- In$_3$Pt$_2$ (#164), Ag substitutional on Pt (Ag$_\text{Pt}$), 5.56% Ag: OFR2 mean density of states in a window of roughly ±0.4 eV centred on E$_F$ 0.243 states/eV per atom
- Ba8Sr4O11N (C2): hybrid DFT (HSE06) theoretical energy gap between occupied and unoccupied states 2.336 eV, largest on-site spin moment 0.837 μB